Simulation summary

With r²SCAN, we obtain for tetragonal CaCoNiAs2 (I-4m2) a Vzz at the Ca nucleus of -0.61 ×10²¹ V/m², an EFG asymmetry parameter η at the Ca site of 0.00, an unsigned quadrupole coupling constant (QCC) of Ca of 0.601 MHz, a highest Ca NQR frequency of 0.129 MHz, a Vzz at the Co nucleus of -3.92 ×10²¹ V/m² and an EFG asymmetry parameter η at the Co site of 0.00.

Calculations on orthorhombic Mg2CoB6 (Pbam) with r²SCAN yield a mean imaginary dielectric constant ε₂ due to interband transitions at wavelengths of 800 to 2500 nm of 11.

Calculations on rhombohedral Ca3Te2 (R-3m) with r2SCAN+rVV10 yield a nearest-neighbour bond length d(Ca–Te) of 3.15 angstrom.

With r²SCAN, we obtain for monoclinic Li2AgNpS4 (P2/m) a mean Bader basin volume V_Bader of Li of 3.8 Å³, a mean Bader basin volume V_Bader of Ag of 17.6 Å³, a mean Bader basin volume V_Bader of Np of 18.2 Å³ and a mean Bader basin volume V_Bader of S of 27.5 Å³.

With r2SCAN shifted to the HSE06 gap, we obtain for triclinic K2Mo2O3(O2)4·4H2O (P-1) a principal index of refraction at λ = 589 nm with vibration direction 50° from c of 1.74, a principal index of refraction at λ = 589 nm with vibration direction 40° from c of 1.77 and a n (λ = 589 nm, E at 32° to b) of 1.80.

With r2SCAN shifted to the HSE06 gap, we obtain for rhombohedral ordered NaIn0.75Ga0.25O2 (R-3m) an index of refraction at 589 nm for light polarized perpendicular to the c-axis of 1.91 and a refractive index for 589 nm light polarised parallel to the c-axis of 1.82.

With r2SCAN+U shifted to the HSE06 gap, we obtain for monoclinic Mn3O2F4 (C2) a calculated blueshift of the absorption onset from the bandgap of 0.09 eV, an optical absorption edge at 10 μm⁻¹ (direct transitions only) of 1.13 eV, a direct absorption coefficient at 589 nm of 28 per μm and a η_max of an ideal 0.5 μm thick solar cell (direct transitions only) of 28.3 %.

With r²SCAN, we obtain for cubic Mo2Ru6B (Fm-3m) an unscreened intraband plasma energy of 5.54 eV, a lowest plasmon excitation energy of 11.43 eV, a plasmonic quality factor −ε1/ε2 at 633 nm of 0.29, a solar energy absorption of an opaque layer of 30 %, a daylight transmission at 10 nm thickness of 9 % and a mean imaginary dielectric constant ε₂ due to interband transitions at wavelengths of 800 to 2500 nm of 66.

With r²SCAN, we obtain for MgIn2 (P2/m) a partial DOS of In 5s states at EF per eV and In atom of 0.13 and a partial DOS of In 5p states at EF per eV and In atom of 0.34.

Calculations on monoclinic La4NiCu3 (Pm) with r²SCAN yield a single-crystal elastic constant C46 of -0.7 GPa.

With r²SCAN, we obtain for orthorhombic Pb(SCN)Cl (Pnma) a formation energy relative to the convex hull of 174 meV/atom, a cohesive energy (E_coh) of 4.28 eV/atom, a crystal density of 4.74 g/cm3 and a ΔHf (incl. SOC) of -0.317 eV/atom.

With r²SCAN, we obtain for HfZnAl (P-6m2) a N(EF) with SOC of 0.30 per eV per atom and a cohesion energy calculated with SO coupling of 4.11 eV/atom.

With r²SCAN, we obtain for hexagonal Gd2Zn6Ge3 (P-62m) a formation energy per atom of -0.44 eV/atom.

Calculations on Y3AsTe2 (Immm) with r2SCAN+rVV10 yield an average QTAIM charge of Y of 1.69 e, an average QTAIM charge of As of -2.07 e and an average QTAIM charge of Te of -1.50 e.

Calculations on triclinic Rh2Ir7Pt (P-1) with r²SCAN yield a volume of 14.2 Å³ per atom.

With r²SCAN, we obtain for monoclinic CaIn6Ga2 (C2/m) an unscreened intraband plasma energy of 6.07 eV, a lowest unscreened intraband plasma energy over electric-field directions of 4.64 eV, a lowest plasmon excitation energy of 11.55 eV, a plasmonic quality factor −ε1/ε2 at 633 nm of 1.4, a solar energy absorption of an opaque layer of 17 % and a daylight transmission at 10 nm thickness of 15 %.

Calculations on BaSr3Ti4O12 (P4/mmm) with r²SCAN yield a Vzz at the Ba nucleus of 1.30 ×10²¹ V/m², an EFG asymmetry parameter η at the Ba site of 0.00, an unsigned quadrupole coupling constant (QCC) of Ba of 7.41 MHz and a highest Ba NQR frequency of 3.71 MHz.

With r²SCAN, we obtain for hexagonal LaNi2Ge (P6_3/mmc) an average QTAIM charge of La of 1.45 e, an average QTAIM charge of Ni of -0.49 e and an average QTAIM charge of Ge of -0.46 e.

With r²SCAN, we obtain for tetragonal Mg2Ge (magnesium germanide) (P4/nmm) a dip position in the reflection spectrum of 390 nm and a dip reflectance of 56 %.

Calculations on tetragonal Ag3Zn2Al (P4/mmm) with r²SCAN yield an average QTAIM charge of Ag of -0.60 e, an average QTAIM charge of Zn of 0.30 e and an average QTAIM charge of Al of 1.20 e.

With r²SCAN, we obtain for hexagonal Y3FeAl3Sn2 (P-62m) a maximum sphere-projected spin moment of 2.14 μB.

Calculations on tetragonal CrCoPt2 (P4/mmm) with r²SCAN yield a saturation magnetization of 0.25 T and a spin polarization ratio at the Fermi level of 78 %.

With r²SCAN, we obtain for cubic CaLaInAl (F-43m) an unscreened intraband plasma energy of 4.52 eV, a lowest plasmon excitation energy of 11.84 eV, a plasmonic quality factor −ε1/ε2 at 633 nm of 0.07, a solar energy absorption of an opaque layer of 39 %, a daylight transmission at 10 nm thickness of 16 % and a mean imaginary dielectric constant ε₂ due to interband transitions at wavelengths of 800 to 2500 nm of 19.

With r2SCAN+U, we obtain for tetragonal Cr2ReO6 (P4_2/mnm) a mh* (ab plane) of 1.7 m0 and a hole effective mass along the c axis of 2.3 m0.